Simulation summary

[harmonic transition-state theory on r²SCAN+rVV10//rev-vdW-DF2] elementary step RhCl2* → RhCl* + Cl* on O-covered Rh(111) with 9.9 preadsorbed O atoms per nm², surface cell area 1.01 nm² (remark: the same calculation in rev-vdW-DF2 missed its lab check on clean surfaces' barriers; the layer rearranges into a higher form than its reference, and a lower one may exist; the barrier may be too high, as the path starts above the reactants' lowest state; the search may have missed a lower arrangement of the layer; no saddle, and the path may rise further; the slab's lower magnetic state isn't used): lg(k_fwd/s⁻¹) at 200 °C = 5.7, lg(k_fwd/s⁻¹) at 300 °C = 7.1, lg(k_fwd/s⁻¹) at 400 °C = 8.0, log₁₀(k_−1/s⁻¹), reverse step, per site with θ = 1 for each reacting adsorbate, T = 300 °C = 12.3
[harmonic transition-state theory on optB88-vdW//rev-vdW-DF2] reaction Al(N(CH3)2)Cl* → Al(N(CH3)2)* + Cl* on Al-terminated θ-CuAl2(001) (remark: the same calculation in rev-vdW-DF2 missed its lab check on barriers; the surface itself rearranges): lg(k_fwd/s⁻¹) at 200 °C = 4.0, lg(k_fwd/s⁻¹) at 300 °C = 5.5, lg(k_fwd/s⁻¹) at 400 °C = 6.6, log₁₀(k_−1/s⁻¹), reverse step, per site with θ = 1 for each reacting adsorbate, T = 300 °C = 10.1
[harmonic transition-state theory on rev-vdW-DF2] decomposition of adsorbed SiFI3 to adsorbed SiFI2 and adsorbed I on the silicon-terminated (10-11) face of hexagonal MoSi2 (remark: this method missed its lab check on barriers): lg(k_fwd/s⁻¹) at 200 °C = 7.2, lg(k_fwd/s⁻¹) at 300 °C = 8.2, lg(k_fwd/s⁻¹) at 400 °C = 8.8, log10 of the reactive sticking coefficient at 300 °C = -3.6
[harmonic transition-state theory on rev-vdW-DF2] the reaction SiCl3OC(CH3)(CHC(CH3)(O))* → acac* + SiCl3* on Co/Si-terminated CoSi(100), acac: acetylacetonate (remark: this method missed its lab check on barriers; a lower, chelated state may have been missed; only an estimate, as no saddle converged): lg(k_fwd/s⁻¹) at 200 °C = 6.7, lg(k_fwd/s⁻¹) at 300 °C = 7.9, lg(k_fwd/s⁻¹) at 400 °C = 8.7